We ran DFT-r2SCAN on orthorhombic SrNiSn (Pnma, No. 62) and found that its root-mean-square Fermi velocity is 3.99 10⁵ m/s. When monoclinic Cu$_2$GeS$_3$ is calculated with derived from AMSET without the carriers' screening of phonons (r2SCAN's bands fitted to HSE06's, with spin-orbit coupling), and from the phonons' Boltzmann equation (r2SCAN), the peak figure of merit with electrons at 300 K for the calculated lattice is 0.0359.